According to DD-PBE0 on HSE06 geometries, Ga on Sn's site next to Nb on Sn's site in rutile SnO2 (P42/mnm) (charge +1, spin 1/2, about Cs symmetry, nucleus: Sn with 6 O at 2.06 to 2.07 Å, 4.67 Å from the atom with the most spin) (remark: the isotropic part lacks core polarization) has a ¹¹⁹Sn isotropic hyperfine parameter of 12.9 MHz and an A_dip(¹¹⁹Sn) (A∥ = A_iso + 2A_dip) of 0.37 MHz.